crystal, space group, method, remark, result
thulium rhodium germanide Tm2Rh3Ge5, "C2/c, no. 15", r²SCAN, "metallic, and in good metals electrons carry most of the heat", Pugh's ratio B/G 4.68; v_l 4.33 km s⁻¹; shear-wave speed c_s 1.76 km s⁻¹; mean acoustic wave velocity 2.00 km s⁻¹; Θ_D 229 K; minimum phonon thermal conductivity 0.65 W/mK
intermetallic MgRuGa2, "P2_1/c, no. 14", r²SCAN, -, elastic modulus c46 -2.4 GPa